Computed values

| crystal | symmetry | case | theory | remark | result |
|---|---|---|---|---|---|
| the aqueous cleavage of the Si-Ge bond of SiH(OH)2-GeH3 (a cluster model of SiGe) by water (helped by NH3) | - | 3 further explicit waters, etchant at 1 mol/L, associative path | r2SCAN-D4/SMD//B3LYP-D4 | this method missed its lab check; the change with temperature is unreliable; ωB97M-V's barriers for Ge and SiGe are far above those from measured etch rates | common logarithm of the transition-state theory (TST) rate per bond per second in 1 molar etchant at 80 °C 4.7 |
| hexagonal La2O3 | P-3m1 | N on O's site, net spin 1 μB at charge 0 and 0 μB at charge -1 | r²SCAN | the host also self-traps holes; such energies were too low in their lab check | vertical emission energy for radiative hole capture at charge state -1 0.81 eV; vertical photoionisation energy for hole release from charge state 0 2.42 eV |
| isolated Co adatom on Cu(111) covered with 0.25 ML of Cl | - | - | transition-state theory on r2SCAN+rVV10 | not checked against measurements; the search for paths was incomplete; the added element's arrangement is assumed; the prefactor is assumed, and may be tenfold off | k<sub>hop</sub> per path along the easiest direction (T = 25 °C) 5.9e+09 s⁻¹; k<sub>hop</sub> per path along the easiest direction (T = 100 °C) 3e+10 s⁻¹; k<sub>hop</sub> per path along the easiest direction (T = 250 °C) 2.1e+11 s⁻¹; k<sub>hop</sub> per path along the easiest direction (T = 400 °C) 6.4e+11 s⁻¹ |
| germanium (100) surface (2×1) whose dimers each carry one hydrogen atom and one OH group, with all the groups on the same side of the row | - | surface O atom (bonded to 2 H and Ge; donating an H bond to Cl, donating an H bond to O; 0.1 Å below the adsorbate-free surface's top heavy atom) beside reacted Cl2 (split into Cl (on Ge) and Cl (with no bond to the surface)), coverage 0.78 per nm² | r2SCAN ΔSCF on r2SCAN+rVV10 geometries | other products may be lower | E<sub>B</sub>(O 1s) (adsorbate-free surface E<sub>vac</sub> = 0, calibrated to one experimental line) 538.22 eV |
| Al<sub>3</sub>Ru<sub>2</sub> | I4/mmm, tetragonal | P interstitial migration, in the slowest direction, along [001] | r2SCAN+rVV10 + harmonic transition-state theory on rescaled r2SCAN geometries and vibrations | not checked against measurements; most of the impurity would be trapped at vacancies, so a measured diffusivity would be lower | base-10 logarithm of the diffusivity D (m²/s) at 100 °C -38.1; base-10 logarithm of the diffusivity D (m²/s) at 400 °C -23.5; base-10 logarithm of the diffusivity D (m²/s) at 800 °C -16.8; Arrhenius activation energy E<sub>a</sub> of diffusion at 400 °C 2.41 eV; log₁₀ of the diffusivity prefactor in m²/s at 400 °C -5.5 |
| In<sub>2</sub>O<sub>3</sub> (amorphous) | - | H atom (neighbours In at 2.11 Å (which has 6 O), In at 2.20 Å (5 O), In at 2.40 Å (5 O); nearest O at 2.44 and 2.61 Å) at interstitial H (charge -1; as H on metal; nearest metals In at 2.1 Å, In at 2.2 Å, In at 2.4 Å, In at 2.5 Å and In at 3.2 Å) | LAK on r2SCAN geometries | such values missed their lab check, which had only other elements; a learned potential made the glass; usually not the lowest form at this charge; includes a lasting rearrangement of the glass | NQCC C_Q for ²H -0.020 MHz; quadrupole asymmetry parameter η 0.20 |
| MgO | - | defect pair of a Mg monovacancy and Sc replacing Mg, charge 0, spin 1/2, about Cs symmetry, nucleus: O with 6 Mg at 2.08 to 2.15 Å, 2.94 Å from the atom with the most spin | HSE06 | HSE06, which gave the structure, may spread the hole too far | ¹⁷O A<sub>iso</sub> -1.73 MHz; ¹⁷O anisotropic hfi parameter (A∥ − a)/2 -4.36 MHz; ¹⁷O quadrupolar coupling constant C<sub>Q</sub> -0.64 MHz; η 0.63; spin density integrated over the atom's Voronoi cell 0.023 electrons; site-projected net spin of p character (PAW sphere) 0.021 electrons |
| the first intermediate in the aqueous cleavage of the Si-N bond of Si(OH)3-NHSi(NH2)3 (a cluster model of silicon nitride) by HF with H3O⁺ | - | 3 further explicit waters, etchant at 1 mol/L, its parts already together, associative path; at this point: adduct | ωB97M-V/SMD//B3LYP-D4 | - | Wiberg bond index (WBI) for the Si-N bond to the departing group 0.67; partial charge on the central Si from IAO population analysis 1.88 e; partial charge on the leaving nitrogen from intrinsic atomic orbital analysis -1.18 e; Wiberg bond index of the newly formed Si–F bond 0.47 |